α-cristobalite SiO2(101) with 4.9 single silanols per nm², band of the O-H stretch of hydrogen-bonded OH bonded to Si (one mode per cell) at the reacting site before the step Ga-O-H* + HfCl4 → Ga-O-HfCl3* + HCl (earlier: GaMe3 binds at O-H and loses Me as CH4, then H2O replaces the grafted group's Me with OH, releasing CH4 (twice)), 1.6 nm² cell by r2SCAN+rVV10 (remark: such values missed their lab check in r2SCAN+rVV10) => harmonic normal-mode frequency 3551 cm^-1, harmonic frequency ω of the deuterated analog (D for H) 2591 cm^-1
a-HfO2 (6.7 OH/nm²), band of the Hf-Cl stretch of Cl bonded to Hf (mixed with the antisymmetric Hf-O stretch of OH bonded to two Hf; one mode per cell) at the reacting site after the step O-H* + HfCl4 → O-HfCl3* + HCl, 1.2 nm² supercell by PBEsol (remark: such values missed their lab check in r2SCAN+rVV10; one small patch, and a learned potential made the glass; the product may have lower forms; less sure, as it couples to atoms that were held) => harmonic normal-mode frequency 370 cm^-1